Within r²SCAN+SOC, PdPt₃In₄ [#229] ([110] axis strained by +1.5%, remaining dimensions unchanged) is found to have a calculated electronic band gap of 0.00 eV.
Within HSE06, Pt₄S [#114] (at 2.5 gigapascals) is found to have a calculated electronic band gap of 0.00 eV.
Cs₂PdO₂ [#71] was studied in r²SCANh, where its calculated electronic band gap equals 1.98 eV.
Sc2ZrPd [P4/mmm] (-1% biaxial strain in the (001) plane) was studied in PBEsol+DMFT, where its calculated electronic band gap equals 0.00 eV.
Within HSE06, ZrRuFeSn [#216] is found to have a calculated electronic band gap of 1.27 eV.
NbWMoSe₆ [#8] was studied in HSE12, where its calculated electronic band gap equals 0.00 eV.
rock-salt CdTe [Fm-3m] (+0.8% uniaxial strain along [001]) was studied in WC, where its calculated electronic band gap equals 0.00 eV. Measurements on unstrained CdTe (F-43m) find a band gap of 1.56 eV (0 K).
Within LDA, TaRuCoGa [F-43m] (-2% biaxial strain in the (111) plane) is found to have a calculated electronic band gap of 0.00 eV.
MnIrCoAl [#129] (under uniaxial strain of +1.6% in the [001] direction) was studied in r2SCAN, where its calculated electronic band gap equals 0.00 eV.
Within r2SCAN, Cu2SiTe4 [I-42m] is found to have a calculated electronic band gap of 0.00 eV.
Mg₆Ir₄ZnCdSi₄ [#8] was studied in r2SCAN, where its calculated electronic band gap equals 0.00 eV.
Within PBEsol, Mn₃Ir₄Ga [#47] (under biaxial strain of -2.4% in the (001) plane) (remark: doubtful) is found to have a calculated electronic band gap of 0.00 eV.
Zr4AlIn [Pmmn] was studied in HSE06, where its calculated electronic band gap equals 0.00 eV.
Within r2SCAN, AlAsO₄ (aluminum arsenate) [#63] is found to have a calculated electronic band gap of 3.69 eV.
C₆H₆IP [#11] (under uniaxial strain of -0.8% in the [010] direction) was studied in rVV10, where its calculated electronic band gap equals 2.42 eV.
Within HSE06, Sc₂AsSb [#166] (P2/m ordering, 50% unlike pairs) is found to have a calculated electronic band gap of 0.00 eV.
Within HSE06+D3, C₁₄H₄S₁₂ [#4] (under uniaxial strain of -0.8% in the [100] direction) is found to have a calculated electronic band gap of 2.19 eV.
LaCoSb₂ [#129] was studied in PBEsol+DMFT, where its calculated electronic band gap equals 0.00 eV.
Within LDA, Sn₂WMoS₈ [#156] ([1-100] axis strained by -1.5%, remaining dimensions unchanged) is found to have a calculated electronic band gap of 0.00 eV.
ZrTi₄N₅ [#139] was studied in r2SCAN, where its calculated electronic band gap equals 0.00 eV.
Within r2SCAN, VRhCoIr [#47] ((001) biaxial strain, ε∥ = +1.6%, ε⊥ = 0) is found to have a calculated electronic band gap of 0.00 eV.
Fe₄MnPdPt₄Ni₂ [#99] was studied in HSE12s, where its calculated electronic band gap equals 0.00 eV.
Within DD-r²SCANH, C₆H₁₁NO₅ [#1] is found to have a calculated electronic band gap of 9.18 eV.
Within PBEsol, Mo2IrPt5 [Amm2] is found to have a calculated electronic band gap of 0.00 eV.
Mg4IrCu3 [P4/mmm] was studied in HSE06, where its calculated electronic band gap equals 0.00 eV.
Ag₂CrS₂F [#164] (tetrahedral spin order) was studied in HSE06, where its calculated electronic band gap equals 1.72 eV.
Within HSE06, CuAsSe [P21/m] (on the lattice of AgAsSe) is found to have a calculated electronic band gap of 0.00 eV.
Within vdW-DF-C09, Pb₇S₂SeTe₄ [#160] is found to have a calculated electronic band gap of 0.59 eV.
Within BEEF-vdW, rock-salt InN [Fm-3m] is found to have a calculated electronic band gap of 0.00 eV. When InN (phase not stated) is measured, the band gap is 0.7 eV (typical value).
InPbTeF [P4/nmm] was studied in HSE06, where its calculated electronic band gap equals 0.00 eV.
Within r2SCAN, InGaAsSb [P4/mmm] (at 1 GPa) is found to have a calculated electronic band gap of 0.00 eV.
CuFeO₂ (cuprous ferrite) [#12] (under biaxial strain of -1.2% in the (001) plane) was studied in PBEsol, where its calculated electronic band gap equals 0.00 eV. In experiments on unstrained CuFeO2 (delafossite, R-3m), the band gap is 1.5 eV (indirect, approximate).